We ran PET-OMat-S (machine-learned potential) on a neutral Ni vacancy (site 3 of 3) in Fe4Pt3Ni5 (Pm) (24-atom cell, from the pure elements) and found that its formation energy E_f is 1.64 eV.
We ran r2SCAN+rVV10 on the neutral Ni vacancy in Y5NiPb3 (P6_3/mcm, No. 193) (36-atom supercell, referenced to the pure elements) and found that its formation energy E_f is 0.09 eV.
We ran MS-PBEl on a neutral P vacancy (site 2 of 4) in In2GaP2As (Pm) (24-atom cell, from the pure elements) (remark: doubtful: it includes the strain energy of another functional's geometry) and found that its formation energy E_f is 2.51 eV.
We ran hybrid DFT (HSE06) on a neutral Ag vacancy (site 1 of 3) in Ag5F6 (C2/m) (33-atom cell, Ag-rich) (remark: doubtful: it includes the strain energy of another functional's geometry) and found that its formation energy E_f is 1.31 eV.
We ran DFT-LDA on a neutral Cu antisite on the Zn site (13-fold site) in Au2CuZn4 (R-3m, No. 166) (28-atom supercell, referenced to the pure elements) (remark: doubtful: it includes the strain energy of another functional's geometry) and found that its formation energy E_f is 0.37 eV.
When neutral interstitial Li in ordered Mg0.2Zn0.8Se0.8Te0.2 (Cm, No. 8) (30-atom supercell, referenced to the pure elements) is calculated with AM05 (remark: doubtful: it includes the strain energy of another functional's geometry), the formation energy E_f is 0.57 eV.
We ran r2SCAN+rVV10 on the neutral Ni vacancy (site 1 of 3) in RhNi3Ge4 (Pm, No. 6) (32-atom supercell, referenced to the pure elements) and found that its formation energy E_f is 1.52 eV.
We ran DFT (r2SCAN) on a neutral Se antisite on the Ag site in Ag2SbTe2Se (Cm, No. 8) (36-atom supercell, referenced to the pure elements) (remark: doubtful: it includes the strain energy of another functional's geometry) and found that its formation energy E_f is 0.48 eV.
When a neutral Ti-on-Cu antisite in TiRhCuSn (F-43m) (32-atom cell, from the pure elements) is calculated with vdW-DF2 (remark: doubtful), the formation energy E_f is -0.38 eV.
When the neutral Sb vacancy in Sn3Sb4 (P-43m, No. 215) (28-atom supercell, Sb-rich conditions) is calculated with DFT (r2SCAN) (remark: doubtful: it includes the strain energy of another functional's geometry), the formation energy E_f is 1.10 eV.
When neutral interstitial Pt in BaPt2Zn2 (I4/mmm, No. 139) (25-atom supercell, referenced to the pure elements) is calculated with hybrid DFT (HSE06) (remark: doubtful: it includes the strain energy of another functional's geometry), the formation energy E_f is 1.00 eV.
When the neutral O vacancy (6-fold site) in BaTa2O6 (P4/mmm, No. 123) (36-atom supercell, referenced to the pure elements) is calculated with DFT (r2SCAN), the formation energy E_f is 6.19 eV.
We ran DFT (PBEsol) on neutral interstitial Si in Ge4SiC (I-4m2, No. 119) (30-atom supercell, referenced to the pure elements) and found that its formation energy E_f is -0.34 eV.
We ran optB88-vdW on a neutral Li vacancy (site 2 of 2) in Cs2Li2ZrSe4 (C222) (36-atom cell, from the pure elements) (remark: doubtful: it includes the strain energy of another functional's geometry) and found that its formation energy E_f is 3.02 eV.
We ran hybrid DFT (HSE06) on the neutral C vacancy in MgCoNi2C (P4/mmm, No. 123) (30-atom supercell, referenced to the pure elements) (remark: doubtful: it includes the strain energy of another functional's geometry) and found that its formation energy E_f is 0.57 eV.
When the neutral S vacancy (site 3 of 6) in ordered Mg0.375Cd0.625S0.75Se0.25 (Cm, No. 8) (32-atom supercell, referenced to the pure elements) is calculated with rev-vdW-DF2 (remark: doubtful: it includes the strain energy of another functional's geometry), the formation energy E_f is 2.70 eV.
When the neutral Ta vacancy in TaCu3Zn2 (P4/mmm, No. 123) (24-atom supercell, referenced to the pure elements) is calculated with r2SCAN+SOC (remark: doubtful), the formation energy E_f is 2.51 eV.
When the neutral N vacancy (site 4 of 7) in Sc4In2AlN7 (Imm2, No. 44) (28-atom supercell, referenced to the pure elements) is calculated with DFT (r2SCAN), the formation energy E_f is 3.45 eV.
When the neutral Ca vacancy (20-fold site) in Ca3Pt6B2Si (C2/m, No. 12) (36-atom supercell, referenced to the pure elements) is calculated with DFT (PBEsol), the formation energy E_f is 2.32 eV.
We ran BEEF-vdW on a neutral Ta antisite on the Ir site in Ta4IrC2 (Cmcm, No. 63) (42-atom supercell, referenced to the pure elements) (remark: doubtful: it includes the strain energy of another functional's geometry) and found that its formation energy E_f is 2.27 eV.
When a neutral As-on-Ga antisite in InGa2AlAs4 (C2/m) (32-atom cell, from the pure elements) is calculated with MACE-MPA-0 (machine-learned potential), the formation energy E_f is 0.41 eV.
When a neutral Y antisite on the Ca site in CaYSe2F (P4/nmm, No. 129) (30-atom supercell, referenced to the pure elements) is calculated with r2SCAN+D3(BJ)-ATM, the formation energy E_f is -1.17 eV.
When the neutral Se vacancy in a sheet of PdSeO3 (40-atom supercell, referenced to the pure elements) is calculated with MS-PBEl (remark: doubtful: it includes the strain energy of another functional's geometry), the formation energy E_f is 2.95 eV.
When a neutral Ge-on-Sn antisite (next to 3 S and 3 Se) in SnGeSSe3 (P3m1) (36-atom cell, from the pure elements) is calculated with SevenNet-l3i5+D3(BJ) (machine-learned potential), the formation energy E_f is 0.59 eV.
We ran DFT (r2SCAN) on the neutral Sb vacancy in FePd5Sb (P4/mmm, No. 123) (28-atom supercell, referenced to the pure elements) and found that its formation energy E_f is 3.27 eV.
We ran optPBE-vdW on the neutral Se vacancy (site 2 of 4) in InBi4Se7 (P-3m1, No. 164) (36-atom supercell, referenced to the pure elements) (remark: doubtful: it includes the strain energy of another functional's geometry) and found that its formation energy E_f is 1.03 eV.
When a neutral O vacancy (4-fold site) in Sr2CdTeO6 (C2/m) (30-atom cell, from the pure elements) is calculated with hybrid DFT (HSE06) (remark: doubtful: it includes the strain energy of another functional's geometry), the formation energy E_f is 3.04 eV.
When the neutral Cr vacancy in CrTiHfN3 (P3m1, No. 156) (24-atom supercell, referenced to the pure elements) is calculated with hybrid DFT (HSE06) (remark: not the ground state; doubtful: it includes the strain energy of another functional's geometry), the formation energy E_f is 1.17 eV.
When a neutral Hg antisite on the Si site in Cu2HgSiSe2Te2 (Fmm2, No. 42) (32-atom supercell, referenced to the pure elements) is calculated with r2SCAN+D3(BJ)-ATM (remark: doubtful: it includes the strain energy of another functional's geometry), the formation energy E_f is 0.91 eV.
When the neutral Rh vacancy (site 1 of 3) in Sr2IrRh4Sb3 (P-4m2, No. 115) (30-atom supercell, referenced to the pure elements) is calculated with DFT (r2SCAN), the formation energy E_f is 1.16 eV.
We ran DFT (r2SCAN) on neutral interstitial O in HfRh6Ga (P4/mmm, No. 123) (32-atom supercell, referenced to the pure elements) and found that its formation energy E_f is -1.05 eV.
We ran DFT (PBEsol) on a neutral Au-on-Ag antisite (site 1 of 7) in AuAg12Sn3 (Amm2) (32-atom cell, from the pure elements) and found that its formation energy E_f is -0.13 eV.